According to r2SCAN-L, a neutral Pt vacancy (4-fold site) in Y2Pt3AlSi4 (P-4m2) (30-atom cell) has a DOS near EF (about ±0.4 eV) of 0.306 states/eV per atom. According to DFT (LDA), a neutral Ca vacancy in CaScAu4Al2 (R-3m) (32-atom cell) has a DOS near EF (about ±0.4 eV) of 0.469 states/eV per atom. According to DFT-PBEsol, Mg₂ScCu (P4mm) has a DOS near EF (about ±0.4 eV) of 0.654 states/eV per atom. At the hybrid DFT (HSE06) level, Zr₂Si (P31m) shows a DOS near EF (about ±0.4 eV) of 0.520 states/eV per atom. At the hybrid DFT (HSE06) level, nickel-site palladium (site 1 of 4) in IrPt₄Ni₇ (P3̄m1) (14.3% Pd doping) shows a DOS near EF (about ±0.4 eV) of 0.384 states/eV per atom, a spin polarization near the Fermi level of -13.66 %, a total magnetization of the cell of 7.702 Bohr magnetons and a largest atomic spin magnetic moment of 1.225 Bohr magnetons. At the DFT (LDA) level, a neutral vacancy on the nickel sublattice (12-fold site) in VNi₅In (P4/mmm) (28 atoms/cell) shows a DOS near EF (about ±0.4 eV) of 0.730 states/eV per atom. At the r2SCAN+rVV10+SOC level, a neutral Se vacancy (site 3 of 6) in TiHfTaSe6 (P3m1) (36-atom cell) shows a DOS near EF (about ±0.4 eV) of 0.460 states/eV per atom. At the hybrid DFT (HSE06) level, sulfur-site tellurium in Pd₃S (Cmcm) (25% Te doping) shows a DOS near EF (about ±0.4 eV) of 0.294 states/eV per atom.